{"formula": "(100)-oriented beta-PbO surface", "sg": "Pbcm, #57", "xc": "band alignment in G0W0 (on r2SCAN's bands)", "ionisation energy by G0W0 [eV]": 5.84, "electron affinity by G0W0 [eV]": 2.75, "barrier for holes from silicon by G0W0 at the most stable face [eV]": -0.09, "limiting barrier from silicon by G0W0 [eV]": -0.09, "barrier for electrons from silicon by G0W0 at the most stable face [eV]": 1.86}